Simulation summary

elementary step Ni(CH3)Cl(ads) + H(ads) → NiCl(ads) + CH4(ads) on the Al-terminated (100) surface of NiAl
functional: rev-vdW-DF2
remark: this method puts whole depositions too far uphill
reaction energy relative to isolated adsorbed species, without coadsorbate interactions: 0.53 eV

loss of one H atom from adsorbed CH3C(CH2)CH3 to the Hf/N-terminated HfN(100) surface, leaving CH3C(CH2)CH2* and H*
functional: r2SCAN+rVV10//rev-vdW-DF2
remark: not checked against measurements
reaction energy relative to isolated adsorbed species, without coadsorbate interactions: -0.74 eV

reaction Rh(EtCp)(cod)* + H* → Rh(cod)* + EtCpH* on Rh(100), EtCpH: 1-ethylcyclopentadiene, cod: 1,5-cyclooctadiene
functional: optB88-vdW//rev-vdW-DF2
remark: this method puts whole depositions too far uphill; an adsorbed state has a lower form, perhaps behind a barrier
reaction energy relative to isolated adsorbed species, without coadsorbate interactions: -1.86 eV

hydroxylated α-Al2O3(0001) surface with 15.3 nm⁻² of bridging OH, reaction O-H* + O-Zr(NEtMe)3* → (O)2Zr(NEtMe)2* + HNEtMe (later ligand exchange; following O-H* + Zr(NEtMe)4 → O-Zr(NEtMe)3* + HNEtMe; the grafted Zr is bonded to one O and two OH of the surface), 1.37 nm² cell
functional: r2SCAN+rVV10
remark: not checked against measurements
energy of the separated products relative to the initial state: 0.75 eV
ΔEr (to separated products, best site found): 0.22 eV
energy change to the adsorbed products, before desorption: -0.24 eV
energy change on desorption of the product molecule (adsorbed → gas): 0.99 eV

reaction Al(CH3CH(CH2)CH3)(acac)* → Al(CH3CH(CH2)CH3)* + acac* on Al/Cu-terminated θ-CuAl2(101), acac: acetylacetonate
functional: rev-vdW-DF2
remark: this method puts whole depositions too far uphill
reaction energy relative to isolated adsorbed species, without coadsorbate interactions: 0.77 eV

reaction CO2* → CO* + O* on Ru(10-15) precovered with 8.9 CO per nm², 1.35 nm² cell
functional: optB88-vdW//rev-vdW-DF2
remark: not checked against measurements; the layer rearranges into a higher form than its reference, and a lower one may exist; the search may have missed a lower arrangement of the layer
reaction energy relative to isolated adsorbed species, without coadsorbate interactions: -0.33 eV

loss of one H atom from adsorbed W(CH3)6 to the W(110) surface, leaving W(CH2)(CH3)5* and H*
functional: rev-vdW-DF2
remark: this method puts whole depositions too far uphill
reaction energy relative to isolated adsorbed species, without coadsorbate interactions: -3.23 eV

BPSG (Si28B6P4O75 model, Si:B:P = 14:3:2), reaction P=O + HCl → P(Cl)-OH of one molecule with one P=O bond, at one 1.45 Å bond picked for a low transition state, with the attacked P bonded to 4 O, and the double bond's O to 1 P
functional: rev-vdW-DF2 on r2SCAN+rVV10 geometries
remark: the same calculation in r2SCAN+rVV10 missed its lab check on reaction energies; the glass is a bond-switching model
energy of the product minus that of the free molecule plus the empty glass: 0.33 eV

reaction AlCpI* → Al(Cp)* + I* on Al-terminated Ni2Al3(10-11)
functional: optB88-vdW//rev-vdW-DF2
remark: this method puts whole depositions too far uphill
reaction energy relative to isolated adsorbed species, without coadsorbate interactions: -0.18 eV

surface reaction HCl(a) → Cl(a) + H(a) over Si-terminated NbSi2(10-12) precovered by Cl at 5.2 per nm², 1.53 nm² cell
functional: r2SCAN+rVV10//rev-vdW-DF2
remark: not checked against measurements
reaction energy relative to isolated adsorbed species, without coadsorbate interactions: -1.11 eV

reaction chd* → cyclo[CH2CHCHCHCHCH]* + H* on Si/Ti-terminated C54-TiSi2(131) (axes a < b < c), chd: 1,3-cyclohexadiene
functional: optB88-vdW//rev-vdW-DF2
remark: not checked against measurements
reaction energy relative to isolated adsorbed species, without coadsorbate interactions: 0.14 eV

H2O(a) → OH(a) + H(a) on the Mo(110) surface with a preadsorbed chlorine density of 5.3 atoms/nm², 1.12 nm² cell
functional: RPBE//rev-vdW-DF2
remark: not checked against measurements
reaction energy relative to isolated adsorbed species, without coadsorbate interactions: -0.86 eV

loss of one O atom from adsorbed N2O to the Pt(111) surface, leaving N2* and O*
functional: optB88-vdW//rev-vdW-DF2
remark: not checked against measurements
reaction energy relative to isolated adsorbed species, without coadsorbate interactions: -1.76 eV

H-terminated Ge(001)-(2×1), reaction SiH3(g) + H* → SiH4(g) (abstraction by a radical) at a surface Sn atom next to Ge, 2.56 nm² cell
functional: HSE06-D3(BJ)//r2SCAN+rVV10 with a CCSD(T) cluster correction
remark: not checked against measurements
reaction energy after desorption of the gaseous product, relative to the separated reactants: -1.21 eV
E(adsorbed products) − E(separated reactants), before desorption: -1.49 eV
energy needed to release the adsorbed product into the gas phase: 0.28 eV

reaction HI* → H* + I* on Ir(111) precovered with 2.5 Me-amd per nm², 1.61 nm² cell, Me-amd: N,N'-dimethylacetamidinate
functional: r2SCAN+rVV10//rev-vdW-DF2
remark: not checked against measurements
reaction energy relative to isolated adsorbed species, without coadsorbate interactions: -2.02 eV

otherwise clean InN(10-10), reaction SiH3* → SiH2* + H* (decomposition of an adsorbed fragment; the group's H moves to a surface N atom that is two bonds from its site, and its Si atom bonds to a surface In atom that is three or more bonds from its site) at two bonded surface atoms (In-H and N-SiH3), 1.61 nm² cell
functional: RPBE//r2SCAN+rVV10
remark: not checked against measurements
E_rxn to the product, at the best site located: -1.02 eV

silicon (100) surface in the 2×1 reconstruction with one hydrogen atom at each end of every dimer, etch step (*Si)2(*SiH)SiH + F2(g) → (*Si)(*SiH)SiHF + *SiF (F2 breaking the Si-Si back bond; biaxially strained by -2%), 1.14 nm² cell
functional: rev-vdW-DF2//r2SCAN+rVV10
remark: not checked against measurements
ΔE (separated reactants → product): -6.46 eV

Nb2O5 in non-crystalline form, reaction Nb-O + CH3OH → Nb-OCH3 + H-O of one molecule with one Nb-O bond, lowest found in a search over such bonds
functional: r2SCAN+rVV10
remark: this method missed its lab check on reaction energies; a learned potential made the glass; the search is unsure in glasses with a metal; the attacked bond doesn't fully break
energy of the product minus that of the free molecule plus the empty glass: -0.85 eV

La2Si2O7 in non-crystalline form, reaction Si-O + HF → Si-F + H-O of one molecule with one Si-O bond, at one 1.66 Å bond picked as typical, with the attacked Si bonded to 4 O, and the leaving O to 2 Si at an angle of 118° to the bond
functional: r2SCAN+rVV10
remark: this method missed its lab check on reaction energies; a learned potential made the glass; other bonds change too; the search is unsure in glasses with a metal; the attacked bond doesn't fully break
energy of the product minus that of the free molecule plus the empty glass: 0.48 eV

the reaction MoO2I* → MoOI* + O* on Si-terminated Mo5Si3(110)
functional: rev-vdW-DF2
remark: this method puts whole depositions too far uphill
reaction energy relative to isolated adsorbed species, without coadsorbate interactions: -0.43 eV

H-terminated diamond(111) with one H per top C atom, etch step (*C)3CH + O(g) → (*C)3C• + OH(g) (O• taking H), 0.88 nm² cell
functional: HSE06-D3(BJ)//r2SCAN+rVV10
remark: not checked against measurements; other bonds change too
ΔEr from isolated reactants to desorbed products: -0.13 eV
energy of the adsorbed products relative to the separated reactants, before desorption: -4.36 eV
energy of the desorbed gaseous product relative to its adsorbed state: 4.23 eV

α-cristobalite SiO2(101) surface with 4.9 single silanol groups/nm², reaction O-SiHCl2* + O → O-SiCl2* + OH (hydrogen abstraction by a radical; following O-H* + SiHCl3 → O-SiHCl2* + HCl; the grafted Si is bonded to one O of the surface), 1.63 nm² cell
functional: HSE06-D3(BJ)//r2SCAN+rVV10
remark: not checked against measurements; other bonds change too
ΔE from infinitely separated reactants to infinitely separated products: -0.57 eV

GeSe in non-crystalline form, reaction Ge-Se + H2O → Ge-OH + H-Se of one molecule with one Ge-Se bond, mean over 2 typical bonds
functional: r2SCAN on r2SCAN+rVV10 geometries
remark: the same calculation in r2SCAN+rVV10 missed its lab check on reaction energies; a learned potential made the glass; many such bonds gave no path
energy of the product minus that of the free molecule plus the empty glass: 1.19 eV

HfF4(100), ligand transfer F* + HCOOH → HCOO* + HF, which hands HCOO to a top Hf atom (originally bonded to 6 F), 1.52 nm² cell
functional: HSE06-D3(BJ)//r2SCAN+rVV10
remark: not checked against measurements; the product has a lower form
ΔEr from isolated reactants to desorbed products: 0.11 eV
energy of the desorbed gaseous product relative to its adsorbed state: 1.01 eV

GaSb (110) surface, otherwise clean, reaction In(CH3)2* → InCH3* + CH3* (decomposition of an adsorbed fragment; the group's CH3 moves to a surface Ga atom that is three or more bonds from its site, and its In atom bonds to a surface Ga atom that is bonded to its site) at two bonded surface atoms (Ga-CH3 and Sb-In(CH3)2), 1.58 nm² cell
functional: r2SCAN+rVV10
remark: not checked against measurements; the surface rearranged as it relaxed
ΔrE: 0.21 eV
E_rxn to the product, at the best site located: -0.20 eV

the reaction PF2O* → PFO* + F* on Co(0001)
functional: optB88-vdW//rev-vdW-DF2
remark: not checked against measurements
reaction energy relative to isolated adsorbed species, without coadsorbate interactions: 0.29 eV

InAs(110) at zero adsorbate coverage, etch step (*As)(*AsCl)(*Cl)2InCl → the surface without it + InCl3(g) (InCl3 leaving; once the site has reacted with 3 Cl2), 1.57 nm² cell
functional: HSE06-D3(BJ)//r2SCAN+rVV10
remark: not checked against measurements
ΔE to the separated products: 1.65 eV

SiH2I2* → SiHI2* + H* on Co-precovered Co/Si-terminated CoSi(100) (20.5 Co/nm²), 1.17 nm² cell
functional: optB88-vdW//rev-vdW-DF2
remark: not checked against measurements; an adsorbed state may be short-lived; it may split as it lands
reaction energy relative to isolated adsorbed species, without coadsorbate interactions: -1.55 eV

amorphous Si2N2O with NH2, OH and NH surface densities of 1.7, 3.4 and 3.4 nm⁻², respectively, etch step (*O)SiF3 + HCl(g) → *OH + SiClF3(g) (HCl breaking the last Si-O back bond; once the site has reacted with 2 HF; the site also has a dative bond to *NH2), at the Si that starts bonded to F at 1.64, F at 1.64, F at 1.67, N at 1.75 and O at 1.77 Å, whose 1.77 Å bond breaks, 1.18 nm² cell
functional: HSE06-D3(BJ)//r2SCAN+rVV10
remark: not checked against measurements; its edge-sharing tetrahedra may be unusually reactive; one patch of a glass that a learned potential made; one site of one small amorphous model; the by-product is still bonded; the reference surface relaxed to a lower form; the surface is metastable, as it has a lower form
reaction energy ΔEr (free reactants to adsorbed products, desorption excluded): 0.40 eV

reaction H2O* + Cl* → HCl* + OH* on the Si/Ti-terminated Ti5Si3(0001) surface
functional: rev-vdW-DF2
remark: not checked against measurements; the program warned about an electronic state
reaction energy relative to isolated adsorbed species, without coadsorbate interactions: 0.88 eV

reaction AlCpCl* → AlCl* + (Cp)* on Al/Cu-terminated η2-CuAl(001) (axes b < c < a)
functional: optB88-vdW//rev-vdW-DF2
remark: this method puts whole depositions too far uphill
reaction energy relative to isolated adsorbed species, without coadsorbate interactions: -0.36 eV

reaction H2* → 2 H* on Al/Sc-terminated Al3Sc(111) precovered with 16.4 Al per nm², 1.16 nm² cell
functional: r2SCAN+rVV10//rev-vdW-DF2
remark: not checked against measurements; the surface itself rearranges
reaction energy relative to isolated adsorbed species, without coadsorbate interactions: -0.39 eV